DFT results

[r2SCAN+rVV10] isolated W adatom on Ru(0001) covered with 0.25 ML of Cl (remark: the adatom is metastable, as it's lower once it enters or rearranges the surface; the slab's magnetism may be an artefact; the added element's arrangement is assumed): distance to the nearest Ru atom (at its lowest site) = 2.29 Å, height above the clean surface's outermost atom (at its lowest site) = -0.08 Å, Bader charge (at its lowest site) = 1.16 e, magnitude of its Hirshfeld spin moment (at its lowest site) = 0.00 μB